Cs2NaMnH6 (P-3m1), +1.5% biaxial strain in the (0001) plane; PBEsol; largest single-site spin moment (m_max) 2.074 μ_B; strain energy per atom 0.614 meV/atom; ⟨σ_∥⟩ (tension positive) 0.484 GPa